DFT results

ScYSi$_{2}$O$_{7}$ [C2]
functional: hybrid DFT (HSE06)
calculated direct band gap: 6.684 eV

LaS (lanthanum monosulfide) [Fm$\bar{3}$m], at the lattice parameters of LaSe
functional: DFT (r2SCAN)
second-order elastic constant C$_{44}$: 25.20 GPa
ν$_{VRH}$: 0.220
longitudinal sound velocity v$_{l}$ (polycrystalline): 4.314 km s⁻¹
transverse acoustic velocity v$_{T}$ in polycrystalline form: 2.586 km s⁻¹
elastic Debye temperature θ$_{D}$: 279.1 K
measured: unstrained LaS (NaCl type, Fm-3m): Debye temperature 276 K (calorimetric, from specific heat at helium temperatures)